Relaxed structures from a DFT study of Tc on In's site in InP (F-43m)

They can include metastable forms, forms that only their symmetry keeps from distorting, and reference structures, such as a clean host or a free molecule. Many lattices were held, and may come from another functional. Learned potentials proposed many of the starting structures, and made any amorphous part.

A supercell with the defect (107 In, 108 P and 1 Tc atoms), relaxed in r2SCAN:
216
Lattice="0 0 17.7201 0 17.7203 0 -17.7203 0 0" pbc="T T T"
Tc -17.718 -0.001 0.003
In -11.817 0 0
In -5.903 0 0
In -2.911 2.911 0.003
In -8.86 2.952 0
In -11.83 5.89 0
In -5.89 5.89 0
In 0 5.903 0
In -14.768 8.86 0
In -8.86 8.86 0
In -2.952 8.86 0
In -11.83 11.83 -0.001
In -5.89 11.83 0
In 0 11.817 0
In -14.81 14.809 0.001
In -8.86 14.768 0
In -2.911 14.809 -0.002
P -16.388 1.332 1.331
P -1.331 16.39 1.331
P -10.337 1.476 1.476
P -4.429 1.476 1.476
P -13.319 4.401 1.469
P -7.381 4.427 1.476
P -1.475 4.429 1.476
P -16.244 7.383 1.476
P -10.344 7.376 1.472
P -4.427 7.381 1.476
P -13.293 10.34 1.475
P -7.376 10.344 1.472
P -1.476 10.337 1.476
P -16.245 13.292 1.475
P -10.34 13.293 1.475
P -4.401 13.319 1.47
P -13.292 16.245 1.475
P -7.383 16.244 1.476
In -14.808 -0.002 2.912
In -2.912 0.002 2.911
In -11.82 2.949 2.949
In -0.002 2.911 2.911
In -14.771 5.9 2.949
In -2.949 11.82 2.949
In -5.901 14.771 2.949
In 0.002 14.809 2.912
In -8.86 0 2.952
In -5.903 2.952 2.952
In -8.86 5.904 2.95
In -2.952 5.903 2.952
In -11.817 8.861 2.95
In -5.904 8.86 2.95
In 0 8.86 2.952
In -14.769 11.818 2.952
In -8.861 11.817 2.95
In -11.818 14.769 2.951
P -13.319 1.47 4.402
P -7.381 1.475 4.428
P -1.476 1.475 4.429
P -16.251 4.401 4.401
P -10.342 4.426 4.426
P -4.43 4.43 4.43
P -13.294 7.379 4.426
P -7.383 7.383 4.427
P -1.475 7.381 4.428
P -16.245 10.339 4.427
P -10.337 10.337 4.427
P -4.426 10.341 4.426
P -13.291 13.291 4.43
P -7.379 13.294 4.426
P -1.47 13.319 4.401
P -16.245 16.245 4.428
P -10.34 16.245 4.427
P -4.402 16.251 4.401
In -11.83 0.001 5.89
In -5.89 0 5.891
In 0 0 5.903
In -14.772 2.949 5.9
In -8.86 2.95 5.904
In -2.952 2.952 5.903
In -11.815 5.906 5.905
In -5.907 5.906 5.907
In 0 5.89 5.89
In -14.77 8.861 5.903
In -8.861 8.86 5.904
In -2.95 8.86 5.904
In -11.814 11.815 5.906
In -5.906 11.815 5.905
In 0 11.83 5.89
In -14.769 14.769 5.902
In -8.861 14.77 5.903
In -2.949 14.771 5.9
P -16.244 1.476 7.383
P -10.344 1.472 7.376
P -4.427 1.475 7.381
P -13.294 4.426 7.379
P -7.383 4.427 7.384
P -1.475 4.428 7.381
P -16.248 7.376 7.376
P -10.338 7.383 7.383
P -4.427 7.383 7.384
P -13.293 10.337 7.383
P -7.383 10.337 7.383
P -1.471 10.344 7.376
P -16.245 13.293 7.381
P -10.337 13.293 7.383
P -4.426 13.294 7.379
P -13.293 16.245 7.381
P -7.376 16.248 7.376
P -1.476 16.244 7.383
In -14.768 0 8.86
In -8.86 0 8.86
In -2.952 0 8.86
In -11.817 2.95 8.86
In -5.904 2.95 8.861
In 0 2.952 8.86
In -14.77 5.904 8.86
In -8.86 5.904 8.86
In -2.95 5.904 8.86
In -11.816 8.86 8.86
In -5.904 8.86 8.86
In 0 8.86 8.86
In -14.77 11.817 8.86
In -8.861 11.817 8.86
In -2.95 11.816 8.86
In -11.817 14.77 8.859
In -5.904 14.77 8.861
In 0 14.768 8.86
P -13.293 1.475 10.339
P -7.375 1.471 10.345
P -1.476 1.476 10.337
P -16.245 4.427 10.339
P -10.337 4.427 10.337
P -4.425 4.425 10.342
P -13.293 7.383 10.337
P -7.383 7.383 10.337
P -1.471 7.376 10.344
P -16.248 10.345 10.344
P -10.337 10.337 10.337
P -4.427 10.337 10.337
P -13.294 13.294 10.341
P -7.383 13.293 10.337
P -1.475 13.293 10.339
P -16.244 16.244 10.337
P -10.344 16.248 10.344
P -4.427 16.245 10.339
In -11.83 0 11.83
In -5.89 0 11.831
In 0 0 11.817
In -2.949 2.949 11.821
In -14.768 2.952 11.817
In -8.859 2.95 11.816
In -11.813 5.907 11.813
In -5.905 5.905 11.815
In 0 5.89 11.83
In -14.77 8.86 11.817
In -8.86 8.86 11.816
In -2.951 8.86 11.816
In -11.815 11.815 11.814
In -5.906 11.814 11.814
In 0 11.83 11.83
In -14.771 14.771 11.82
In -8.86 14.77 11.817
In -2.952 14.768 11.817
P -16.245 1.475 13.292
P -10.339 1.475 13.292
P -4.4 1.468 13.32
P -13.29 4.43 13.29
P -7.378 4.425 13.295
P -1.469 4.401 13.32
P -16.245 7.381 13.293
P -10.337 7.383 13.293
P -4.425 7.378 13.295
P -13.294 10.342 13.294
P -7.383 10.337 13.293
P -1.475 10.339 13.293
P -16.251 13.319 13.319
P -10.341 13.294 13.294
P -4.43 13.29 13.29
P -7.381 16.245 13.293
P -1.475 16.245 13.292
P -13.319 16.251 13.319
In -14.809 0.002 14.809
In -8.86 0 14.768
In -2.91 -0.002 14.811
In -17.718 2.911 14.81
In -5.899 2.949 14.771
In -11.817 2.952 14.768
In -14.768 5.903 14.768
In -8.86 5.904 14.77
In -2.949 5.899 14.771
In -11.817 8.861 14.77
In -5.904 8.86 14.77
In 0 8.86 14.768
In -14.771 11.82 14.771
In -8.86 11.817 14.77
In -2.952 11.817 14.768
In -11.82 14.772 14.771
In -5.903 14.768 14.768
In -0.002 14.809 14.809
P -13.291 1.475 16.244
P -7.383 1.476 16.244
P -16.244 4.429 16.244
P -10.339 4.428 16.245
P -13.293 7.381 16.245
P -7.376 7.376 16.249
P -1.476 7.383 16.244
P -16.244 10.337 16.244
P -10.344 10.344 16.249
P -4.427 10.339 16.245
P -7.381 13.293 16.245
P -1.475 13.291 16.244
P -10.337 16.244 16.244
P -4.428 16.245 16.245
P -4.401 4.401 16.251
P -13.319 13.319 16.25
P -1.329 1.33 16.393
P -16.391 16.391 16.389
In -14.809 2.911 17.718
